Simulation summary

## tetragonal ZnMn3Sc8O16 in P-4m2, #115, (001) slab
PET-MAD, on structures that it relaxed and DFT didn't results
remark: on (001), next to Mn and O
MLIP energy of adjacent coadsorbed H2 fragments (MLIP-relaxed structures): 1.08 eV